Calculated properties

Ga3B2SbN3As3 [P31m]
functional: LAK
remark: doubtful: it includes the strain energy of another functional's geometry
formation energy per atom: 0.1 eV per atom